* ordered Hg0.5Zn0.5Se (space group Cm, No. 8), (010) slab, 4.1 Å thick: SG4 conduction band minimum below the vacuum level 3.8 eV
* KIn2ClBr2 (space group I4/mmm), (110) surface, 6.4 Å film: HSE06 conduction band minimum below the vacuum level 1.8 eV
* SrTiN2 (space group P4/nmm), (100) surface, 9.6 Å film: PBEsol conduction band minimum below the vacuum level 2.2 eV
* SrBiO2Br (space group P2_1/m, No. 11), (010) slab, 6.4 Å thick: r2SCAN (remark: doubtful: the cell's symmetry or starting geometry may have kept it from a lower structure) conduction band minimum below the vacuum level 1.8 eV